Calculated properties

- SrMgF4 [#63]: r2SCAN formation energy from the elements -4.02 eV atom⁻¹